1. SrPH in R3m, rhombohedral: WC mean electron mass 0.38 m_e
2. CsLiMnTe₂ (cesium lithium manganese telluride) in I-4m2, tetragonal, biaxially strained by +1.6% in the (001) plane, cell otherwise fixed: HSE06 (remark: not the ground state) net moment 1.00 μB/atom
3. ZnPbSnSe₃ (zinc lead tin selenide) in P3m1, trigonal: PET-MAD-S 1.6 (machine-learned potential) (remark: doubtful: it relaxed to a cell whose proportions differ from the given one's by over 8%; without LO-TO splitting) top optical phonon 203 cm-1
4. La₄PAsSb₂ in P2/m, monoclinic, +0.5% strain applied along the [001] axis: PBEsol (remark: without LO-TO splitting) top optical phonon 207 cm-1
5. intermetallic CaIrZn in Imma, orthorhombic: LDA volume 17.0 Å³/atom
6. intermetallic Ca₂Ag₃Au in R-3m, rhombohedral: PBEsol volume 21.0 Å³/atom
7. intermetallic Ti₂PtPd in Cmmm, orthorhombic: MACE-MPA-0 (machine-learned potential) bulk modulus 176 GPa
8. intermetallic Hf₂PtAu in Cmmm, orthorhombic: r2SCAN density of states within about 0.2 eV of the Fermi level 0.805 states/eV per atom, mean Fermi velocity 4.902 10⁵ m/s, Drude plasma energy (mean over directions) 5.803 eV, resistivity times mean free path, ρλ (mean over directions) 8.302 10⁻¹⁶ Ω m²